First-principles data

| crystal | space group | case | functional | remark | result |
|---|---|---|---|---|---|
| diamond cubic Si | Fd-3m | C on Si's site next to a vacancy of Si, charge -2 | r2SCAN meta-GGA | such values missed their lab check; the ground state's spin is unsure; one k-point can split like atoms by about 0.3 eV; the frozen core may make Si's shifts 10 to 20% too large | Si 2p E_B(defective) − E_B(pristine) in the initial-state picture for an atom 5.1 Å from the defect centre -0.62 eV |
| 4H-SiC | No. 186 | interstitial F atom, 4H polytype, charge state +1 | r2SCAN meta-GGA | such values missed their lab check; the frozen core may make Si's shifts 10 to 20% too large | Si 2p E_B(defective) − E_B(pristine) in the initial-state picture for an atom 1.7 Å from the defect centre 1.35 eV; Si 2p E_B(defective) − E_B(pristine) in the initial-state picture for an atom 2.4 Å from the defect centre 0.40 eV; Si 2p E_B(defective) − E_B(pristine) in the initial-state picture for an atom 2.5 Å from the defect centre 0.38 eV; Si 2p E_B(defective) − E_B(pristine) in the initial-state picture for an atom 2.8 Å from the defect centre 0.36 eV; Si 2p E_B(defective) − E_B(pristine) in the initial-state picture for an atom 2.9 Å from the defect centre 0.43 eV; Si 2p E_B(defective) − E_B(pristine) in the initial-state picture for an atom 3.0 Å from the defect centre 0.43 eV |
| α-quartz SiO2 | P3221 | P on Si's site next to Sn on Si's site, charge +1 | r2SCAN meta-GGA | such values missed their lab check | Si 2p E_B(defective) − E_B(pristine) in the initial-state picture for an atom 4.6 Å from the defect centre 0.56 eV; O 1s E_B(defective) − E_B(pristine) in the initial-state picture for an atom 5.0 Å from the defect centre 0.74 eV |